Simulation summary

Q: What does r²SCAN give for InS (indium sulfide) (R3m)?
A: The 11 component of the elastic stiffness tensor in Voigt notation is 79.0 GPa, the 12 component of the elastic stiffness tensor in Voigt notation is 31.1 GPa, the 13 component of the elastic stiffness tensor in Voigt notation is 9.9 GPa, the 33 component of the elastic stiffness tensor in Voigt notation is 20.0 GPa, the 44 component of the elastic stiffness tensor in Voigt notation is 12.1 GPa and the 14 component of the elastic stiffness tensor in Voigt notation is 2.0 GPa.

Task: estimate the r²SCAN result for Zn2(SeO4)(TeO3) (P21).
Answer: 46 component of the elastic stiffness tensor in Voigt notation -2.6 GPa

Task: estimate the r²SCAN result for Zn5Se4S (R3m).
Answer: 11 component of the elastic stiffness tensor in Voigt notation 117 GPa, 12 component of the elastic stiffness tensor in Voigt notation 46.7 GPa, 13 component of the elastic stiffness tensor in Voigt notation 39.2 GPa, 33 component of the elastic stiffness tensor in Voigt notation 126 GPa, 44 component of the elastic stiffness tensor in Voigt notation 26.9 GPa and 14 component of the elastic stiffness tensor in Voigt notation -11.1 GPa

Task: estimate the r²SCAN result for HgZnS2 (mercury zinc sulfide) (Pmn21).
Answer: 11 component of the elastic stiffness tensor in Voigt notation 97.6 GPa, 12 component of the elastic stiffness tensor in Voigt notation 37.0 GPa, 13 component of the elastic stiffness tensor in Voigt notation 55.7 GPa, 22 component of the elastic stiffness tensor in Voigt notation 114 GPa, 23 component of the elastic stiffness tensor in Voigt notation 60.2 GPa and 33 component of the elastic stiffness tensor in Voigt notation 85.9 GPa